First-principles data

At the r²SCAN level, a H$_{i}$-H$_{i}$ pair in monoclinic HfO$_{2}$ [P2$_{1}$/c, no. 14] (net spin 1 μB at charge +1 and 0 μB at charge 0, in a metastable form at charge +1) (remark: one charge is never the lowest (negative U); one vibration describes it poorly; such values missed their lab check) shows an effective vibrational quantum ħΩ at charge +1 along the generalized coordinate Q between charge states +1 and 0 of 85 meV, a Huang–Rhys factor in charge state 0, starting from the geometry of charge state +1 of 48 and an effective vibrational quantum ħΩ at charge 0 along the generalized coordinate Q between charge states +1 and 0 of 88 meV.

According to rev-vdW-DF2, the reaction SiI* → I* + Si* on Si-terminated MnP-type RhSi(011) (axes b < a < c) has a transition-state Si–I bond length for the bond being broken of 2.67 Å, a rigid-slab imaginary frequency at the first-order saddle point, given as a positive number of 23 1/cm, a net charge on the adsorbate at the saddle point (Bader partitioning) of 0.26 e and a change in forward activation energy on including zero-point energy of -0.01 eV.

At the PBEsol on HSE06 geometries level, the point defect V$_{O}$ in ordered Hf$_{0.5}$Zr$_{0.5}$O$_{2}$ [Pc, no. 7] (polar orthorhombic phase, Hf and Zr in alternate (001) planes, charge +1, spin 1/2, on the O site with 1 Hf and 2 Zr at a mean 2.11 Å, about C1 symmetry, nucleus: O with 2 Zr at 2.14 to 2.15 Å and 2 Hf at 2.14 to 2.29 Å, 2.15 Å from the atom with the most spin) shows an isotropic part of the ¹⁷O hyperfine tensor of -13.3 MHz, a ¹⁷O dipolar hyperfine coupling T (A∥ = a$_{iso}$ + 2T) of -2.02 MHz, an e²qQ/h for ¹⁷O of -1.14 MHz and an atomic spin population (Voronoi partitioning) of 0.014 electrons.

At the r²SCAN level, an O atom (neighbours Ga at 1.82 Å (which has 4 O), Zn at 1.92 Å (4 O), In at 2.15 Å (4 O); 2.68 Å from the defect) at an O vacancy (charge +2; the missing O was bonded to 2 Ga and 1 Zn; nearest metals Zn at 2.6 Å, Ga at 3.0 Å, Zn at 3.1 Å, Ga at 3.1 Å and In at 3.1 Å) in amorphous InGaZnO_x (In/Ga/Zn molar ratio 1/1/4) (remark: not checked against measurements; a learned potential made the glass; includes a lasting rearrangement of the glass; without the cell's charged background, about 0.2 eV higher per unit of positive charge; with the core hole its sign may differ) shows an O 1s binding energy shift without final-state effects, relative to the O average in the defect-free film of 0.15 eV and an initial-state chemical shift of the O 1s XPS binding energy from the same atom's defect-free value of -0.33 eV.

According to transition-state theory on optB88-vdW//r2SCAN+rVV10, the reaction Ru(EtCp)* + H2 → RuH* + EtCpH on methylated amorphous SiO2 (a model of SiOCH), with 2.8 Si-CH3 and 1.4 OH per nm², carrying the product of O-H* + Ru(EtCp)(dmpd) → O-Ru(EtCp)* + Hdmpd (1.45 nm² cell, gas at 10 Pa) (remark: not checked against measurements; from a constrained structure, not a true saddle; one patch of a glass that a learned potential made; the precursor's own reaction is doubtful; the slab may have a lower form; with estimated vibrations) has a lg(k/s⁻¹) for the reaction starting from the adsorbed state, 250 °C of 5.8.

According to r2SCAN+rVV10//rev-vdW-DF2, CH$_{2}$CHCHCH$_{2}$O adsorbed on the Ru (0001) facet (remark: the same calculation in rev-vdW-DF2 missed its lab check) has an energy of formation from CH$_{4}$(g), H$_{2}$O(g) and H$_{2}$(g) of 2.88 eV.

At the CCSD(T) with measured sublimation enthalpies and rev-vdW-DF2's formation energy of the solid level, the net reaction MoCl$_{4}$(g) + 6SiH$_{2}$I$_{2}$(g) = MoSi$_{2}$(s) + SiCl$_{4}$(g) + 3SiI$_{4}$(g) + 6H$_{2}$(g) shows a reaction enthalpy ΔH at T = 298 K of -5.67 eV.

According to r²SCAN, an In atom (bonded to 5 O and 1 H; to 6 O without the defect; 2.01 Å from the defect) at an O vacancy holding one H (charge +1; as H on metal; the missing O was bonded to 1 In and 2 Ga; nearest metals Ga at 1.8 Å, In at 2.0 Å, Ga at 2.7 Å, Zn at 3.2 Å and In at 3.3 Å) in amorphous In-Ga-Zn oxide (In:Ga:Zn = 2:1:1) (remark: not checked against measurements; a learned potential made the glass; without the cell's charged background, about 0.2 eV higher per unit of positive charge; with the core hole its sign may differ) has an In 1s binding energy shift without final-state effects, relative to the In average in the defect-free film of 0.58 eV and an initial-state chemical shift of the In 1s XPS binding energy from the same atom's defect-free value of 0.53 eV.

According to r2SCAN on r2SCAN+rVV10 geometries, Sc_Al substitutional defect at the 180° DW on (21$\bar{3}$0) in wz-AlN (an IDB* with a kink every 2½ cells, whose step moves those kinks, at +4% biaxial strain across the polar axis, charge 0, one defect per 83 Å² of wall) (remark: not checked against measurements) has a barrier to the wall stepping through the defect in the more favourable direction of 0.523 eV, a barrier to the wall stepping through the defect in the less favorable direction of 0.529 eV, an overall barrier to wall passage through the defect, lower-barrier direction of 0.828 eV, an overall energy barrier for the domain wall to pass the defect, harder direction of 0.875 eV and an activation energy for motion of an equal area of pristine domain wall of 0.678 eV.

At the scalar-relativistic PBE0 level, a two-atom system of uncharged O and Ar in free space (lowest electronic state found, head-on collision, by centre-of-mass energy) (remark: not checked against measurements) shows an apsis of the collision at 1 eV of 1.974 Å, an apsis of the collision at 3 eV of 1.403 Å, an apsis of the collision at 10 eV of 1.149 Å, an apsis of the collision at 30 eV of 0.955 Å, an apsis of the collision at 100 eV of 0.747 Å and an apsis of the collision at 300 eV of 0.554 Å.

At the r2SCAN+rVV10 level, polar orthorhombic (Pca21) ZrO2 with Mg on 3.12% of the cation sites and compensating vacancies on 1.56% of the O sites ((111) film at -1% biaxial strain, one quasi-random Zr31MgO63 cell, uniform polarization reversal through the tetragonal structure) shows a mean anion shift relative to the cation sublattice of 0.550 Å and a path-averaged Z* per anion of -1.97 e.

According to harmonic transition-state theory on r2SCAN+rVV10//rev-vdW-DF2, dissociation of adsorbed CH$_{2}$ into adsorbed CH and an adsorbed H atom on Ni-terminated δ-Ni$_{2}$Si(100) (axes b < a < c) (remark: the same calculation in rev-vdW-DF2 missed its lab check on barriers) has a decadic logarithm of the forward rate coefficient in s⁻¹ at 200 °C of 4.8, a decadic logarithm of the forward rate coefficient in s⁻¹ at 300 °C of 6.3, a decadic logarithm of the forward rate coefficient in s⁻¹ at 400 °C of 7.3 and a lg(k$_{rev}$/s⁻¹) at 300 °C, site-normalised, unit coverages of 7.8.